First-principles data

r2SCAN predicts that RbKTa2O6 [Cm, No. 8] has a volume of 13.0 Å³/atom. r2SCAN predicts that NbOCl3·H2O [P21, No. 4] has a volume of 19.8 Å³/atom.